compound  symmetry  system  method  remark  result
niobium tungsten vanadium sulfide (Nb2WVS8)  Pmm2  neutral missing niobium atom (Va_{Nb}) (site 2 of 2), supercell of 24 atoms  HLE17  doubtful: the cell, or its vacuum, may be too small for this result  spin polarization P close to the Fermi level -19.40 %
Zr<sub>2</sub>Co<sub>12</sub>P<sub>7</sub>  P-6  -  DFT-r2SCAN  doubtful: the average over energy may be far from the value at the Fermi level itself, and can even change the other way  spin polarization P close to the Fermi level 14.78 %
Ca2Au3Bi  P6/mmm  Ti substituting for Ca (next to 12 Au and 2 Ca), 1 in 12  r2SCAN+D3(BJ)  -  spin polarization P close to the Fermi level 2.32 %; largest single-site spin moment (m<sub>max</sub>) 1.212 μB
Sr<sub>3</sub>Co<sub>2</sub>O<sub>4</sub>Cl<sub>2</sub>  I4/mmm  (101) facet, 11.4 Å film  DFT-r2SCAN  -  spin polarization P close to the Fermi level -74.14 %; largest single-site spin moment (m<sub>max</sub>) 2.440 μB
V<sub>3</sub>Mn<sub>2</sub>Al<sub>2</sub>  R-3m  neutral Al vacancy (Vac<sub>Al</sub>), 28-atom cell  r2SCAN+rVV10  doubtful: the cells may be in different spin or electronic states, so their differences needn't come from the stated change  spin polarization P close to the Fermi level 21.04 %; total spin moment m<sub>s</sub> of the cell 8.745 μB
1T-silicon ditelluride  P-3m1  Mn replacing Si (Mn<sub>Si</sub>), 1 in 9  DFT-HSE06  -  spin polarization P close to the Fermi level 5.04 %; largest single-site spin moment (m<sub>max</sub>) 3.826 μB
Fe<sub>2</sub>SnBiO<sub>6</sub>  R3  -  DFT-r2SCAN  not the ground state  spin polarization P close to the Fermi level -100 %; largest single-site spin moment (m<sub>max</sub>) 3.856 μB
CrAl<sub>12</sub>  -  (001)-oriented slab, about 8 Å thick, with Zn for the outermost Al  DFT-HSE06  doubtful  spin polarization P close to the Fermi level 5.07 %
MnAu3  I4/mmm  (100) surface, 6.0 Å film  DFT-PBEsol  doubtful  spin polarization P close to the Fermi level -27.62 %
SnTaVS<sub>6</sub>  Cm  -  MS-B86bl  -  spin polarization P close to the Fermi level 83.48 %; largest single-site spin moment (m<sub>max</sub>) 1.649 μB
Y<sub>2</sub>CoZn  P4/mmm  (110) facet, 7.2 Å film  HSEsol  -  spin polarization P close to the Fermi level -12.33 %; largest single-site spin moment (m<sub>max</sub>) 1.713 μB
NiCu<sub>3</sub>Al<sub>2</sub>  P3m1  Si replacing Al (Si<sub>Al</sub>) (site 3 of 4), 25% Si  DFT-PBEsol  -  spin polarization P close to the Fermi level -9.03 %; largest single-site spin moment (m<sub>max</sub>) 0.288 μB
Ru<sub>2</sub>CoCuAl<sub>2</sub>  P4/mmm  (110) facet, 6.1 Å film  DFT-PBEsol  -  spin polarization P close to the Fermi level -10.13 %; largest single-site spin moment (m<sub>max</sub>) 0.725 μB
Mn<sub>3</sub>Co  Fm-3m  (110) facet, 6.0 Å film  DFT-HSE06  doubtful  spin polarization P close to the Fermi level -34.01 %
Pt<sub>6</sub>Ni<sub>5</sub>Si  C2/m  -  DFT-PBEsol  -  spin polarization P close to the Fermi level -31.81 %; largest single-site spin moment (m<sub>max</sub>) 0.662 μB
tetragonal diplatinum silicide  -  Mn replacing Si (Mn<sub>Si</sub>), 1 in 8  DFT-PBEsol  -  spin polarization P close to the Fermi level 1.49 %; total spin moment m<sub>s</sub> of the cell 4.393 μB; largest single-site spin moment (m<sub>max</sub>) 3.634 μB